| Formula | Symmetry | System | Method | Remark | Result |
|---|---|---|---|---|---|
| SrSnI4 | C2/m | (201) surface | r2SCAN | - | E_surf 0.11 J m-2 |
| Ba2CdAsP | Cmc21 | - | HSEsol | - | computed minimum vertical gap between the valence and conduction bands 1.10 eV; computed energy gap including spin-orbit interaction 1.07 eV; ρ_calc 5.35 g/cm^3; formation energy ΔEcp relative to the most competing phases -4 meV atom⁻¹ |
| Li2TiF6 | P4_2/mnm | - | r²SCAN0 | without LO-TO splitting | top zone-centre optical mode 736 1/cm |
| ZrSb2H | R3m | - | optB86b-vdW | - | computed band gap 0.00 eV |
| ordered ZnSiAs0.5P1.5 | C2 | - | HSE06 | - | computed minimum vertical gap between the valence and conduction bands 1.89 eV |
| LaCrO3 | Pnma | - | r²SCAN+U | - | exothermicity of the reaction with ice 0.08 eV per molecule |
| Ta2MnB2 | P4/mbm | - | r²SCAN+DMFT at 600 K with a fixed double counting, paramagnetic, from the conductivity under 0.5 eV | - | plasma energy from the DMFT conductivity integrated up to 0.5 eV 4.12 eV |
| Th2N2S | P-3m1 | - | r²SCAN+rVV10 | - | average volume per atom 19.2 A^3/atom |